Computed values

At the r2SCAN meta-GGA level, In5P2As3 (space group I-4m2) (+0.8% biaxial strain in the (110) plane) shows a strain energy of 0.897 meV/atom and an average in-plane stress (σxx + σyy)/2 (tensile > 0) of 0.662 GPa.

At the SevenNet-0 (machine-learned potential) level, the nickel zinc mercury germanide Ni8Zn5HgGe2 (space group Cmmm) (+2.4% (001) biaxial strain) shows a strain energy of 5.944 meV/atom and an average in-plane stress (σxx + σyy)/2 (tensile > 0) of 3.247 GPa.

At the PET-OMat-S+D3(BJ) (machine-learned potential) level, MoS2 (space group P-6m2) (+3% biaxial strain in the (0001) plane) shows a strain energy of 24.93 meV/atom and an average in-plane stress (σxx + σyy)/2 (tensile > 0) of 7.148 GPa.

At the SevenNet-l3i5+D3(BJ) (machine-learned potential) level, the hafnium zirconium palladium sulfide HfZrPdS6 (space group P1) (+2% (010) biaxial strain) shows a strain energy of 6.753 meV/atom and an average in-plane stress (σxx + σyy)/2 (tensile > 0) of 2.535 GPa.

According to MACE-MPA-0 (machine-learned potential), indium bismuthide (InBi) (space group P4/nmm) (+3% (100) biaxial strain) has a strain energy of 4.704 meV/atom and an average in-plane stress (σxx + σyy)/2 (tensile > 0) of 0.778 GPa.

According to modified Tersoff (force field), 2H-silicon (+1.5% shear deformation between [0001] and [1-100]) has a strain energy of 0.832 meV/atom and a shearing stress (τ) of 0.887 GPa.

At the PET-OMat-S (machine-learned potential) level, the manganese silver indium telluride MnAgIn2Te4 (space group I-42m) (+3% (001) biaxial strain) shows a strain energy of 5.194 meV/atom and an average in-plane stress (σxx + σyy)/2 (tensile > 0) of 0.760 GPa.

At the MACE-MPA-0 (machine-learned potential) level, the Ru-Al compound RuAl3 (space group P63/mmc) (-2% (11-20) biaxial strain) shows a strain energy of 11.31 meV/atom and an average in-plane stress (σxx + σyy)/2 (tensile > 0) of -6.316 GPa.

According to r2SCAN meta-GGA, scheelite SrWO4 (space group I41/a) (-3.6% biaxial strain in the (110) plane, other dimensions held) (remark: doubtful: two programs disagree under PBEsol) has a strain energy of 24.17 meV/atom.

At the r2SCAN meta-GGA level, the silver zirconium fluoride Ag7Zr6F31 (space group R-3) (-0.5% uniaxial strain parallel to [11-20]) shows a strain energy of 0.086 meV/atom and a stress along the uniaxial loading direction (positive for tension) of -0.429 GPa.

According to PET-OMat-S (machine-learned potential), Ga4NP2As (space group Cm) (-3% uniaxial strain parallel to [001]) has a strain energy of 7.426 meV/atom and a stress along the uniaxial loading direction (positive for tension) of -4.097 GPa.

According to MACE-MPA-0 (machine-learned potential), MnGa2Al6 (space group P-62m) (+1% uniaxial strain along [0001]) has a strain energy of 0.214 meV/atom and a stress along the uniaxial loading direction (positive for tension) of 0.430 GPa.

According to rev-vdW-DF2, Mo2STe3 (space group P3m1) (+3% (0001) biaxial strain) has a strain energy of 20.69 meV/atom and an average in-plane stress (σxx + σyy)/2 (tensile > 0) of 4.563 GPa.

At the SevenNet-l3i5 (machine-learned potential) level, the magnesium silver fluoride Mg2AgF5 (space group Cmcm) (-2% (001) biaxial strain) shows a strain energy of 3.820 meV/atom and an average in-plane stress (σxx + σyy)/2 (tensile > 0) of -2.379 GPa.

According to MACE-MPA-0+D3(BJ) (machine-learned potential), TiGeO4 (space group I-4) (+0.75% (001) biaxial strain) has a strain energy of 0.158 meV/atom and an average in-plane stress (σxx + σyy)/2 (tensile > 0) of 0.173 GPa.

At the PET-OMAD-S (machine-learned potential) level, the Ag-Al-Cd compound Ag10AlCd (space group C2/m) ((010)-plane biaxial strain: -2.25%, cell clamped out of plane) shows a strain energy of 14.02 meV/atom and an average in-plane stress (σxx + σyy)/2 (tensile > 0) of -6.395 GPa.